## anticotunnite Cs2S
r2SCAN+rVV10 shifted to the HSE06 gap results
refractive index for 589 nm light polarised parallel to the a-axis: 2.06
n_b(589 nm): 2.05
n (E ∥ c, λ = 589 nm): 2.10

## MgMn3Rh4 (space group Pmmm)
r2SCAN results
number of electrons in occupied 3d states per Mn atom: 5.5
occupied Mn 3d band center relative to the Fermi level: -2.60 eV
number of electrons in occupied 4d states per Rh atom: 8.5
occupied Rh 4d band center relative to the Fermi level: -2.37 eV

## VRuGe (space group P-3m1, #164)
r2SCAN results
number of electrons in occupied 4p states per Ge atom: 2.9
occupied Ge 4p band center relative to the Fermi level: -4.57 eV

## Sr5Pt2 (space group C2/c, #15)
r2SCAN results
E_f: -0.63 eV atom⁻¹

## K6InSn2 (space group R-3m)
r2SCAN results
E_f: -0.22 eV atom⁻¹

## ScTi2 (space group Cmcm)
r2SCAN results
reflectance at 450 nm: 57 %
reflectance at 550 nm: 55 %
reflectance at 633 nm: 55 %
reflectance at 650 nm: 56 %

## KYGeS3 (space group P21/m, #11)
r2SCAN with spin–orbit coupling results
r2SCAN E_g w/ SOC: 1.37 eV

## LaIn3 (space group I4/mmm)
r2SCAN results
average QTAIM charge of La: 1.24 e
average QTAIM charge of In: -0.41 e

## LaNb3O9 (space group P21/m, #11)
HSE06 results
calculated minimum direct band gap: 4.07 eV
bandgap calculated with spin–orbit coupling (SOC): 4.03 eV
lab value: LaNb3O9 (perovskite): band gap 3.22 eV

## KNpGeO5 (space group C2/c, #15)
r2SCAN results
E_f: -2.54 eV atom⁻¹

## NaAu2PSe4 (space group I222, #23)
r2SCAN+rVV10 shifted to the HSE06 gap results
calculated absorption onset energy minus bandgap: 0.71 eV
direct-transition absorption onset at α = 10 × 10⁴ cm⁻¹: 3.03 eV
absorption coefficient at 589 nm from direct transitions: 0.68 per μm
ideal PCE at 0.5 μm absorber thickness (direct transitions only): 16.3 %

## Y4ZnC2S (space group P-6m2)
r2SCAN results
Bader volume averaged over Y sites: 15.3 Å^3
Bader volume averaged over Zn sites: 32.6 Å^3
Bader volume averaged over C sites: 20.8 Å^3
Bader volume averaged over S sites: 26.6 Å^3